crystal & space group & system & theory & remark & result \\
\hline
AgMnSe2 & P-3m1 & - & GGA-PBEsol & - & C12 61.48 GPa; C13 68.15 GPa; C33 103.6 GPa; C44 11.45 GPa; maximum spin magnetic moment on a single atom 3.797 Bohr magnetons; Poisson's ratio (Hill) 0.416 \\
TiBi2FeO6 & R3 & neutral Bi vacancy (site 2 of 2), 30-atom cell & HSE06 hybrid DFT & - & avg. 1NN radial relaxation around the defect (+ outward, − inward) 0.275 Å; max. displacement of host atoms 0.335 Å \\
Co₃NiCu₂ & P6̄m2, no. 187 & - & EAM (force field) & - & mean atomic volume 11.4 Å3/atom \\
Ba₂Hf₂ZrO₈ & C2/m, no. 12 & - & HSE06 hybrid DFT & doubtful: it includes the strain energy of another functional's geometry & enthalpy of mixing ΔH_mix from the C2/m end members Ba₂Hf₃O₈ and Ba₂Zr₃O₈ 3.687 meV per atom \\
Ca₂Au₃Ga₄Al & P4̄m2, no. 115 & neutral oxygen in an interstitial position, 30-atom cell, μ_i = μ_i(pure element) & BEEF-vdW & doubtful: it includes the strain energy of another functional's geometry & defect formation energy -3.06 eV \\
PdPt₃Ge₂ & Pmc2₁, no. 26 & (110) face, t_film = 9.9 Å & HISS & - & electron work function 4.92 eV \\
NaIBr₂ & P6₃/mmc, no. 194 & - & PET-OMat-S (machine-learned potential) & - & bulk modulus B 11 GPa \\
Cd₄Mg₃ZnO₈ & P1, no. 1 & - & MACE-MPA-0 (machine-learned potential) & - & mean atomic volume 14.4 Å3/atom \\